crystal & space group & system & functional & remark & result \\
\hline
hydroxylated α-Al2O3(0001) slab bearing 15.3 bridging OH per square nanometer of surface & - & band of the Al-O stretch of OH bonded to two Al (mixed with the motion of the slab's own bonds; 3 modes per cell) at the reacting site after the step O-H* + HfI4 → O-HfI3* + HI, cell area 1.4 nm² & r²SCAN+rVV10 & such values missed their lab check in r2SCAN+rVV10; the product may have lower forms; less sure, as it couples to atoms that were held & ν̃_harm of the band's lowest-wavenumber component 677 cm-1; max. harmonic freq. in the band 698 cm-1 \\
reaction CH3CO* + O* → CH2CO* + OH* on the Ni(111) surface & - & - & RPBE//rev-vdW-DF2 & not checked against measurements & ΔrE for separately adsorbed species 0.61 eV \\
amorphous InGaZnO4 of low density (5.24 g/cm³) & - & O atom (bonded to 3 In; 4.00 Å from the defect) at interstitial H (charge +1; as a hydroxyl; nearest metals Ga at 2.5 Å, Zn at 2.5 Å, Zn at 2.9 Å, In at 3.1 Å and In at 3.4 Å) & HSE06 on r²SCAN geometries & such values missed their lab check; a learned potential made the glass; the sign means little, as η is near 1 & oxygen-17 quadrupolar coupling C_Q -5.19 MHz \\
surface reaction BH2N(C(CH3)(NCH3))(CH3)(ads) → Me-amd(ads) + BH2(ads) on Ru(0001) & - & Me-amd: N,N'-dimethylacetamidinate & harmonic transition-state theory on RPBE//rev-vdW-DF2 & - & log10 k_fwd (s⁻¹) at 200 °C 6.9; log10 k_fwd (s⁻¹) at 300 °C 8.2; log10 k_fwd (s⁻¹) at 400 °C 9.1; log10 of the reverse rate coefficient in s⁻¹ per surface site at 300 °C, for unit coverages of the reacting species 9.7; log10 of the probability of reaction per surface impingement from the gas at 300 °C -0.9 \\
p(2×2)-O/Ir(111) (0.25 ML, fcc hollow) & - & Cl atom (bonded to Cl) of intact adsorbed Cl2, adsorbed at a surface density of 0.98 × 10¹⁴ per cm² & PBEsol ΔSCF on r²SCAN+rVV10 geometries & at best metastable, as a reacted form is lower & Cl 2p3/2 core-electron binding energy (CEBE) from EF on a scale anchored to one measured line 196.19 eV \\
single Rh adatom on bare Si0.5Ge0.5(100), with buckled dimers (p(2×2)) & - & reactive adsorption included & PBEsol & the same calculation in r2SCAN+rVV10 missed its lab check; an atom lies within the surface; it reacts with the surface, and a lower structure may well be missing & Eb = E_slab + E_atom − E_slab+atom 6.41 eV \\
an isolated pair of neutral Co and Ge atoms & - & lowest electronic state found, the interaction energy over the bare nuclei's repulsion & scalar-relativistic r²SCAN & not checked against measurements & screening function at r = 0.6 Å 0.0357; screening function at r = 0.7 Å 0.0246; screening function at r = 0.8 Å 0.0169 \\
decomposition of adsorbed Co(CH3NC(CH3)NCH2)(Me-amd) to adsorbed Co(Me-amd) and adsorbed CH3NC(CH3)NCH2 on the Co/Si-terminated (100) surface of CoSi & - & Me-amd: N,N'-dimethylacetamidinate & optB88-vdW//rev-vdW-DF2 & the same calculation in rev-vdW-DF2 missed its lab check; no saddle, and the path may rise further & barrier along the proposed path, relative to the adsorbed reactant 0.37 eV \\
H/Si(100)-(2×1) (1 H per dimer atom) vs a-SiO2 (OH density 4.1 nm⁻²) & - & initial uptake of bis(2,4-dimethylpentadienyl)ruthenium with no inhibitor, precursor partial pressure 10 Pa & transition-state theory on optB88-vdW//r²SCAN+rVV10 (no better than guessing on published processes) & r2SCAN+rVV10 missed its lab check on sticking probabilities; first steps on ideal surfaces, not a film's selectivity; one patch of a glass that a learned potential made; the slab has a lower form; this approach missed its lab check on selectivity; uptake on H-terminated Si may be too low; uptake on SiO2 is rough & log10 uptake selectivity (rate on H-terminated Si over rate on SiO2) at 250 °C -8.2; log10 uptake selectivity (rate on H-terminated Si over rate on SiO2) at 350 °C -7.7 \\
amorphous TiO2 with 4.1 OH per nm² & - & reaction [C2H3O2]* + MoO2Cl2 → Cl* + [C2H3O2]MoO2Cl* at a full inhibitor layer of acetic acid (bound by AcOH + OH* → C2H3O2* + H2O; 4.1 per nm²), less one molecule per cell,, 1.46 nm² cell & optB88-vdW//r²SCAN+rVV10 & not checked against measurements; from a constrained structure, not a true saddle; one patch of a glass that a learned potential made & ETS − E(separated reactants) -0.39 eV; surface reaction barrier starting from the adsorbed state 0.59 eV \\
LaPd & No. 63 & - & HSE06 & not checked against measurements & G/A (ballistic) across (001) 0.692 ×10¹⁵ S/m²; G/A (ballistic) across (100) 0.519 ×10¹⁵ S/m²; G/A (ballistic) across (010) 0.474 ×10¹⁵ S/m²; G/A (ballistic) across (110) 0.532 ×10¹⁵ S/m²; G/A (ballistic) across (101) 0.645 ×10¹⁵ S/m²; G/A (ballistic) across (011) 0.657 ×10¹⁵ S/m² \\
wurtzite Al0.67Sc0.33N(0001) capacitor with W-terminated WN(0001) electrodes under short-circuit boundary conditions & - & thickness 8 cation layers, zigzag-chain ordering of the minority cation, WN in the NiAs structure strained to the film's in-plane lattice, single domain, abrupt interfaces & r²SCAN+rVV10 & not checked against measurements & mid-film out-of-plane polarization as a fraction of the bulk value 105 % \\
two-Si-backed N dangling-bond trap near Si3N4 on polar-face Al0.25Ga0.75N & - & 5.2 Å into the amorphous Si3N4 from interface 1, the metal face, (0001), of Al0.25Ga0.75N against Si3N4, total charge 0, reaction: N• + H2 → N-H + H & HISS & one path at one site in one model; not checked against measurements & IS energy referenced to the separated reactants, neutral dangling bond and gas-phase H2 0.38 eV; transition-state energy relative to the isolated neutral dangling bond and gas-phase H2 1.16 eV; FS energy referenced to the separated reactants, neutral dangling bond and gas-phase H2 0.20 eV; energy of the separated products relative to the separated reactants 0.03 eV \\
gas-phase reaction HfCpCl3 + HOSiH2OSiH2OH → Hf(OSiH2OSiH2OH)CpCl2 + HCl & - & second reactant: a molecular model of a pair of neighbouring silanols; surface modeled: silica & transition-state theory with Eckart tunneling on ωB97M-V//ωB97X-D3(BJ) & not checked against measurements; a proton relay through the neighboring OH wasn't searched, and can be far lower; another of the model's groups binds in the highest saddle, which may lie too low; overstated, as the saddle lies below the reactants & log10 per-collision reaction probability (HPL, 100 °C) -3.5; log10 per-collision reaction probability (HPL, 200 °C) -4.5; log10 per-collision reaction probability (HPL, 300 °C) -5.2; log10 per-collision reaction probability (HPL, 400 °C) -5.6 \\
gas-phase ion-pair formation e⁻ + Hmmp → CH3OCH2C(CH3)OH⁺ + CH3⁻ + e⁻ & - & parent molecule: 1-methoxy-2-methyl-2-propanol & PBE0-D3(BJ)//ωB97X-D3(BJ) & not checked against measurements & thermochemical reaction threshold ΔE(0 K) 9.46 eV \\
protonolysis reaction WCl5(g) + N2H4(g) → W(NH2NH)Cl4(g) + HCl(g) & - & - & PW6B95-D3(BJ)//ωB97X-D3(BJ) & the same calculation in ωB97M-V missed its lab check on activation energies; a lower saddle may exist; a far lower saddle may exist; strong spin-orbit coupling is left out & transition-state enthalpy at 298 K (relative to the separated reactants, doublet path, step 1 of 2) -37.6 kJ/mol \\
decomposition of surface-bound CH3CC to surface-bound CH3 and C2 on aluminum-terminated RuAl(100) & - & - & r²SCAN+rVV10//rev-vdW-DF2 & not checked against measurements & ΔrE for separately adsorbed species 0.17 eV \\
reaction Ti(CH3CH(CH3)O)3* → Ti(CH3CH(CH3)O)2* + CH3CH(CH3)O* on Si-terminated C49-TiSi2(021) (axes a < c < b) & - & - & rev-vdW-DF2 & - & transition-state Ti–O bond length for the bond being broken 2.94 angstrom; ν‡ (magnitude of the imaginary frequency, fixed slab) 113 cm-1; Bader charge on the adsorbate in the transition state (net) -0.55 e; zero-point vibrational energy correction to the forward reaction barrier 0.00 eV \\
Pca21-phase ZrO2 in which Si fills adjacent cation planes normal to b in turn, on 6.25% of the cation sites & - & no applied stress or strain, modeled with a Zr30Si2O64 cell & r²SCAN+rVV10 & - & direction-averaged clamped-strain static permittivity 28.0; clamped static relative permittivity along a (long axis) 20.7; b-axis static k value at fixed strain 28.5; low-frequency dielectric constant along [001], the polar axis, at constant strain 34.9 \\
Li2PtIn & No. 216 & - & r²SCAN + Boltzmann transport & this method missed its lab check & electron mean free path λ at 295 K, from the ρλ product and the phonon-limited resistivity 10.7 nm; current-weighted electron MFP at 295 K 11.5 nm \\
the reaction CHCHCHCHCH* → CHCHCHCHC* + H* on Co(0001) & - & - & harmonic transition-state theory on rev-vdW-DF2 & this method missed its lab check on barriers & log10 k_fwd (s⁻¹) at 200 °C 10.5; log10 k_fwd (s⁻¹) at 300 °C 11.0; log10 k_fwd (s⁻¹) at 400 °C 11.4; log10 of the reverse rate coefficient in s⁻¹ per surface site at 300 °C, for unit coverages of the reacting species 8.9 \\
pair of neutral Al and Ag atoms in vacuum & - & lowest electronic state found, head-on collision, vs. center-of-mass energy & scalar-relativistic PBE0 & not checked against measurements & r_min(E = 1 eV) 1.829 angstrom; r_min(E = 3 eV) 1.711 angstrom; r_min(E = 10 eV) 1.499 angstrom; r_min(E = 30 eV) 1.261 angstrom; r_min(E = 100 eV) 1.003 angstrom; r_min(E = 300 eV) 0.764 angstrom \\
complex of BBr2CH2CH3 with Zn(C2H5)Br formed when BBr3 and Zn(C2H5)2 exchange ligands in the gas phase & - & multiplicity = 1 & r²SCAN-D4//ωB97X-D3(BJ) & not checked against measurements & H_rel (298 K, separated reactants as zero) -165.3 kJ mol⁻¹ \\
Rh2Si & Pnma & (012) surface, outer planes as cut: Si/Si/Rh/Rh at depths of 0.0/0.2/0.4/0.5 Å, axes: 5.5 × 3.9 × 7.4 Å & RPBE//rev-vdW-DF2 & not checked against measurements & E_surf (at mid-range chemical potentials) 1.8 J m⁻² \\